Calculated properties

We ran r2SCAN+U+rVV10 on TlWOCl₄ (space group No. 12) and found that its largest spin moment within a sphere is 0.42 μB.
When CaInTaO₅ (space group No. 15) is calculated with r²SCAN, the mean electron effective mass is 0.53 electron masses.
We ran r²SCAN on LaY₂Cu₆ (space group No. 191) and found that its formation energy is -0.21 eV per atom.
When Fe₃Ni₇Pd₂ (space group No. 12) is calculated with r²SCAN, the field gradient Vzz (Pd) is 2.33 ×10²¹ V/m², the field gradient's asymmetry (Pd) is 0.70, the quadrupole coupling size (Pd) is 37.2 MHz and the highest NQR line (Pd) is 10.4 MHz.